bare TiN(100), reaction CF3C2H4SH → C3H4F3S* + H* (by S-H scission, with the H going to the surface's N), 1.16 nm² cell by r2SCAN+rVV10 => net Bader charge of the reacting Ti atom at the TS 1.85 e, net Bader charge of the reacting N atom at the TS -1.75 e, net Bader charge of the reacting S atom at the TS -0.36 e, net Bader charge of the reacting H atom at the TS 0.26 e